rhombohedral cesium hexachlorotantalate (R-3) by rev-vdW-DF2 -> calculated least direct gap 2.80 eV
trigonal Cs₂LiScBr₆ (P-3m1) by hybrid DFT (HSE06) -> calculated least direct gap 4.45 eV